formula  space group  system  functional  remark  result
Si2ON2  Cmc21  interstitial Mo  r²SCAN  the spin is unsure; a lower state may be missing  m_loc(Mo), q = -3, PAW-sphere projection 0.81 μB
wurtzite AlN  P63mc  Mo on Al's site  r²SCAN  the spin is unsure  m_loc(Mo), q = +1, PAW-sphere projection 1.60 μB; m_loc(Mo), q = -1, PAW-sphere projection 2.76 μB; m_loc(Mo), q = -2, PAW-sphere projection 3.25 μB